[r2SCAN+U] Ca5Mn4O9 (space group Cm, No. 8): modulus of rigidity (G) = 68.7 GPa, modulus of elasticity in tension = 176 GPa, Poisson's coefficient ν = 0.28, theoretical density = 4.17 g cm⁻³, bulk modulus = 131 GPa, universal anisotropy index (5G_V/GR + KV/KR − 6) = 0.18
[r2SCAN+rVV10] Na3NdTm2Se6 (space group C2/m, No. 12): ΔE(VB1–VB2) = 0.00 eV